DFT results

r2SCAN predicts that a vacancy–S defect pair (V_Zn–S_O) in wurtzite zinc monoxide (charge 0, Cs symmetry, local vibrational mode: the 4th highest of 4 found about its light atoms, in a phonon gap) has a kinetic energy distribution (KED) fraction for the S atom in the defect of 0.46, a squared amplitude of the normalised mass-weighted eigenvector on a Zn atom 2.35 Å from the defect S, larger of 2 such values of 0.08, a fraction of the mode's kinetic energy on a Zn atom 2.35 Å from the defect's S atom (smaller fraction of 2 such atoms) of 0.07, a normalized kinetic energy distribution (KED) weight in the mode for a neighboring O atom 1.75 Å away from the defect's S of 0.05 and a vibration angle of the defect's S atom with respect to the c-axis of 61 degrees.

r2SCAN predicts that an Y–P defect pair (Y_Hf–P_Si) in HfSiO4 (hafnium(IV) silicate) [I4_1/amd] (charge 0, C2v symmetry, local vibrational mode: the only one) (remark: may lie within the host's longitudinal optical band) has a kinetic energy distribution (KED) fraction for the P atom in the defect of 0.26, a fraction of the mode's kinetic energy on an O atom 1.53 Å from the defect's P (larger fraction of 2 such atoms) of 0.12, a mode kinetic energy fraction on O at 1.53 Å from the defect P atom (lower value of 2 such neighbors) of 0.12, a fraction of the mode's kinetic energy on an O atom 1.55 Å from the defect's P (larger fraction of 2 such atoms) of 0.07, a mode kinetic energy fraction on O at 1.55 Å from the defect P atom (lower value of 2 such neighbors) of 0.07 and a vibration angle of the defect's P atom with respect to the c-axis of 0 degrees.

r2SCAN gives C on Ge's site next to N on Ge's site in diamond-cubic Ge [Fd-3m] (at the measured lattice, charge 0, C3v symmetry, local vibrational mode: the highest of 3, 2-fold degenerate) (remark: the cell may be too small) a kinetic energy distribution (KED) fraction for the C atom in the defect of 0.93, a kinetic energy fraction of the mode localised on the largest contributor of the 3 Ge neighbours at 2.00 Å from the defect C of 0.02, a fraction of the mode's kinetic energy on a Ge atom 2.00 Å from the defect's C atom (2nd largest fraction among 3 such atoms) of 0.02 and a kinetic energy fraction of the mode localised on the 3rd largest contributor of the 3 Ge neighbours at 2.00 Å from the defect C of 0.02.

r2SCAN gives a H–Be defect pair (H_i–Be_Al) in B3 aluminium arsenide (charge 0, C3v symmetry, local vibrational mode: the 2nd highest of 5, 2-fold degenerate) a kinetic energy distribution (KED) fraction for the Be atom in the defect of 0.87 and a kinetic energy distribution (KED) fraction for the H atom in the defect of 0.04.

r2SCAN predicts that a Si–Cd defect pair (Si_In–Cd_In) in ZB indium monophosphide (charge 0, Cs symmetry, local vibrational mode: the 6th highest of 8 found about its light atoms, in a phonon gap) (remark: further local modes may be missing) has a kinetic energy distribution (KED) fraction for the Si atom in the defect of 0.27, a kinetic energy fraction of the mode localized on a P neighbor at 2.28 Å from the defect Si of 0.13, a squared amplitude of the normalised mass-weighted eigenvector on a P atom 2.32 Å from the defect Si, larger of 2 such values of 0.12, a fraction of the mode's kinetic energy on a P atom 2.32 Å from the defect's Si atom (smaller fraction of 2 such atoms) of 0.10, a kinetic energy fraction of the mode localized on a P neighbor at 2.31 Å from the defect Si of 0.08 and a vibration angle of the defect's Si atom from a ⟨100⟩ direction of 9 degrees.

r2SCAN gives a Si–La defect pair (Si_Hf–La_Zr) in ordered Hf0.5Zr0.5O2 [Pc] (polar orthorhombic phase, Hf and Zr in alternate (001) planes, charge -1, C1 symmetry, local vibrational mode: the highest of 3, mainly a stretch of O-Si) a normalized kinetic energy distribution (KED) weight in the mode for a neighboring O atom 1.66 Å away from the defect's Si of 0.58, a kinetic energy distribution (KED) fraction for the Si atom in the defect of 0.26 and a normalized kinetic energy distribution (KED) weight in the mode for a neighboring O atom 1.68 Å away from the defect's Si of 0.02.

r2SCAN gives C on O's site next to Ga on Zr's site in monoclinic ZrO2 [P21/c] (charge +1, at a 3-fold site of O, C1 symmetry, local vibrational mode: the 2nd highest of 2, an asymmetric O-C-O stretch) (remark: the structure may be metastable in r2SCAN) a kinetic energy distribution (KED) fraction for the C atom in the defect of 0.53, a fraction of the mode's kinetic energy on an O atom 1.43 Å from the defect's C (larger fraction of 2 such atoms) of 0.28 and a mode kinetic energy fraction on O at 1.43 Å from the defect C atom (lower value of 2 such neighbors) of 0.10.

r2SCAN gives a substitutional N impurity at the Te site in cubic zinc telluride (charge -1, Td symmetry, local vibrational mode: the 2nd highest of 2, mostly of atoms other than the defect's N) a kinetic energy fraction of the mode localised on the largest contributor of the 4 Zn neighbours at 1.99 Å from the defect N of 0.24, a fraction of the mode's kinetic energy on a Zn atom 1.99 Å from the defect's N atom (2nd largest fraction among 4 such atoms) of 0.24, a kinetic energy fraction of the mode localised on the 3rd largest contributor of the 4 Zn neighbours at 1.99 Å from the defect N of 0.24 and a kinetic energy fraction of the mode localized on the 4th largest contributor of the 4 Zn neighbors at 1.99 Å from the defect N of 0.23.

r2SCAN predicts that a F–Mg defect pair (F_i–Mg_Si) in 4H-carborundum (4H polytype, charge 0, Cs symmetry, local vibrational mode: the 5th highest of 6, mostly of atoms other than the defect's F and Mg, in a phonon gap) has a kinetic energy fraction of the mode localized on a C neighbor at 2.29 Å from the defect Mg of 0.70, a squared amplitude of the normalised mass-weighted eigenvector on a Si atom 2.55 Å from the defect Mg, larger of 2 such values of 0.05 and a fraction of the mode's kinetic energy on a Si atom 2.55 Å from the defect's Mg atom (smaller fraction of 2 such atoms) of 0.05.

r2SCAN gives a H–vacancy defect pair (H_i–V_Be) in wurtzite beryllium monoxide (charge -1, Cs symmetry, local vibrational mode: the highest of 3, mainly a stretch of O-H) a kinetic energy distribution (KED) fraction for the H atom in the defect of 0.94, a normalized kinetic energy distribution (KED) weight in the mode for a neighboring O atom 1.00 Å away from the defect's H of 0.06 and a vibration angle of the defect's H atom with respect to the c-axis of 71 degrees.

r2SCAN predicts that a Si–F defect pair (Si_Ge–F_O) in alpha-quartz germanium(IV) oxide (charge +1, C1 symmetry, local vibrational mode: the 7th highest of 9, in a phonon gap) has a kinetic energy distribution (KED) fraction for the F atom in the defect of 0.04, a mode kinetic energy fraction on O at 1.62 Å from the defect Si atom (3rd highest value among 3 such neighbors) of 0.03 and a normalized kinetic energy distribution (KED) weight in the mode for a neighboring O atom 3.14 Å away from the defect's F of 0.03.

r2SCAN predicts that B on Ga's site next to Sn on Ga's site in zinc-blende GaAs [F-43m] (charge +1, Cs symmetry, local vibrational mode: the 2nd highest of 3) has a kinetic energy distribution (KED) fraction for the B atom in the defect of 0.94, a fraction of the mode's kinetic energy on an As atom 2.17 Å from the defect's B (larger fraction of 2 such atoms) of 0.03, a mode kinetic energy fraction on As at 2.17 Å from the defect B atom (lower value of 2 such neighbors) of 0.02 and a vibration angle of the defect's B atom from a ⟨110⟩ direction of 1 degrees.

r2SCAN gives a Be–Fe defect pair (Be_i–Fe_Ga) in wurtzite gallium mononitride [P6_3mc] (charge 0, Cs symmetry, local vibrational mode: the 3rd highest of 4 found about its light atoms, in a phonon gap) a normalized kinetic energy distribution (KED) weight in the mode for a neighboring N atom 1.62 Å away from the defect's Be of 0.23, a normalized kinetic energy distribution (KED) weight in the mode for a neighboring N atom 1.60 Å away from the defect's Be of 0.23, a kinetic energy distribution (KED) fraction for the Be atom in the defect of 0.20, a kinetic energy fraction of the mode localized on a Ga neighbor at 2.61 Å from the defect Be of 0.04 and a vibration angle of the defect's Be atom with respect to the c-axis of 37 degrees.

r2SCAN predicts that a vacancy–N defect pair (V_O–N_O) in rhombohedral lanthanum aluminium oxide [R-3c] (charge +3, C1 symmetry, local vibrational mode: the only one found about its light atoms, mainly a stretch of Al-N) (remark: may lie within the host's longitudinal optical band) has a normalized kinetic energy distribution (KED) weight in the mode for a neighboring Al atom 1.86 Å away from the defect's N of 0.23, a kinetic energy distribution (KED) fraction for the N atom in the defect of 0.22, a squared amplitude of the normalized mass-weighted eigenvector on a nearby O atom (larger value of 2 such atoms) of 0.14, a fraction of the mode's kinetic energy on a nearby O atom (smaller contribution of 2 such atoms) of 0.14, a normalized kinetic energy distribution (KED) weight in the mode for a neighboring O atom 1.63 Å away from the defect's N of 0.02 and a vibration angle of the defect's N atom with respect to the c-axis of 53 degrees.

r2SCAN gives a H–N defect pair (H_i–N_P) in zinc-blende gallium monophosphide (charge -1, C2v symmetry, local vibrational mode: the 2nd highest of 6) (remark: the cell may be too small) a kinetic energy distribution (KED) fraction for the H atom in the defect of 0.96, a kinetic energy distribution (KED) fraction for the N atom in the defect of 0.03 and a vibration angle of the defect's H atom from a ⟨100⟩ direction of 1 degrees.

r2SCAN predicts that an O–P defect pair (O_i–P_Si) in β-trisilicon tetranitride (charge 0, Cs symmetry, local vibrational mode: the 3rd highest of 3, mostly of atoms other than the defect's P and O, in a phonon gap) has a fraction of the mode's kinetic energy on an N atom 1.69 Å from the defect's P (larger fraction of 2 such atoms) of 0.28, a mode kinetic energy fraction on N at 1.69 Å from the defect P atom (lower value of 2 such neighbors) of 0.27, a normalized kinetic energy distribution (KED) weight in the mode for a neighboring N atom 1.66 Å away from the defect's P of 0.13 and a kinetic energy distribution (KED) fraction for the P atom in the defect of 0.06.